First-principles data

* Na5HCl4 (space group R-3m), (11-20) surface plane, slab thickness = 3.9 Å: HSE calculated band gap 4.3 eV
* iron monoboride (space group Pnma), (001) surface plane, slab thickness = 5.9 Å: WC calculated band gap 0.0 eV [measured: bulk FeB (Pnma): band gap = 0 eV (a metal, no gap)]